## hexagonal Ga4Pd6Y in P-6m2, no. 187, Cd on the Ga site (9-fold site), 1 of 12 replaced
r²SCAN results
substitution energy: 1.43 eV

## hexagonal TlBr in P63/mmc, no. 194, Zn on the Tl site, 1 of 18 replaced
GGA-PBEsol results
substitution energy: 1.60 eV

## tetragonal ordered Cd0.2Zn0.8O in I-4m2, no. 119, Cu on the Zn site (site 1 of 2), 1 of 20 replaced
r²SCAN+rVV10 results
substitution energy: 2.52 eV

## C14 Laves phase BaNa2 in P63/mmc, no. 194, W on the Na site (site 1 of 2), 1 of 24 replaced
HSE results
substitution energy: 6.57 eV

## Sc7P3 in P63mc, Nb substituting for Sc (site 1 of 3), 1 in 28
r²SCAN+SOC results
substitution energy: 0.18 eV

## cubic Bi2Rh3S2 in I213, no. 199, Se on the S site, 1 of 8 replaced
PET-OMAD-S (machine-learned potential) results
substitution energy: 0.27 eV

## tetragonal BiIn4Te2 in I41/amd, no. 141, Sb on the Bi site, 1 of 4 replaced
MS0 results
remark: doubtful: it includes the strain energy of another functional's geometry
substitution energy: -0.01 eV

## tetragonal IrHfCa in P4/nmm, no. 129, Ta on the Hf site, 1 of 8 replaced
DFT-LDA results
remark: doubtful: it includes the strain energy of another functional's geometry
substitution energy: 0.73 eV

## hexagonal Mo3TaSe8 in P-6m2, no. 187, Te on the Se site (site 4 of 4), 1 of 24 replaced
rev-vdW-DF2 results
substitution energy: 0.67 eV

## stibnite Sb2S3 in Pnma, Se substituting for S (3-fold site), 1 in 24
r²SCAN+D4 results
remark: doubtful: it includes the strain energy of another functional's geometry
substitution energy: 0.18 eV

## orthorhombic B3Si in Imma, no. 74, Bi on the Si site (site 1 of 2), 1 of 16 replaced
GGA-PBEsol results
substitution energy: 2.72 eV

## monoclinic Sc3AsTe in P21/m, no. 11, In on the Sc site (12-fold site), 1 of 18 replaced
HSE results
substitution energy: 0.65 eV

## MgNi2Sb in Fm-3m, Mn substituting for Ni, 1 in 16
r²SCAN results
substitution energy: 0.54 eV

## A15 AuTa3, Hf on the Ta site, 1 of 24 replaced
PET-OMat-S (machine-learned potential) results
substitution energy: -0.22 eV

## tetragonal ordered Hf0.25Zr0.75N in P4/mmm, no. 123, P on the N site (next to 6 Zr), 1 of 16 replaced
GAM results
remark: doubtful: it includes the strain energy of another functional's geometry
substitution energy: 2.30 eV

## monoclinic Pb7S3Se4 in C2/m, no. 12, Br on the S site (site 1 of 2), 1 of 9 replaced
revTPSS results
remark: doubtful: it includes the strain energy of another functional's geometry
substitution energy: 0.13 eV